Formula; Symmetry; System; Functional; Remark; Magnetization M [μB/atom]; lab value
TiCo6Si6; P6/mmm; (10-11)-oriented surface, slab thickness = 10.9 Å; r2SCAN; doubtful; 0.17; -
Rb3CrF6; Fm-3m; -; DD-RSH-CAM; -; 0.30; -
Fe3Al; I4/mmm; -; HSE06; doubtful: the run may have ended in a false, metastable or unconverged electronic or spin state; 1.99; Fe3Al (Fm-3m): saturation moment per atom = 1.3 μB
CoPtNi2; I4/mmm; (100)-oriented surface, slab thickness = 9.0 Å; PBEsol; -; 0.92; -
full-Heusler MnPd2Sn; -; (110)-oriented surface, slab thickness = 4.5 Å; PBEsol; -; 1.12; -
Cs2CdNiF6; Fm-3m; -; PBEsol+U+SOC; not the ground state; 0.20; -
MoRu4Co; P-6m2; (11-20)-oriented surface, slab thickness = 6.7 Å; PBEsol; -; 0.28; -
RhCo4Ga5; P4/mmm; -; LDA; -; 0.00; -
HfTiMo2W2O18; I4mm; -; r2SCAN; doubtful: two programs disagree under PBEsol; 0.17; -
FeNiB2; P2_1/m; (010)-oriented surface, slab thickness = 6.0 Å; PBEsol; -; 0.13; -
RbNdS2; R-3m; (11-20)-oriented surface, slab thickness = 4.1 Å; PBEsol; -; 0.75; -
Am2AsP; P4/mmm; -; HSE06; -; 3.00; -
CoNiCu4; R-3m; (11-20) surface, 3.8 Å film; PBEsol; -; 0.28; -
SmScSi; I4/mmm; (100)-oriented surface, slab thickness = 8.5 Å; PBEsol; -; 2.06; -
RuInO4; P2/c; (001)-oriented surface, slab thickness = 7.8 Å; PBEsol; not the ground state; 0.06; -
FeRh2Al8; -; (001) thin film, slab thickness of about 11 Å, indexed in the ordered cell, Al atoms nearest the surface replaced with Si; r2SCAN; -; 0.22; -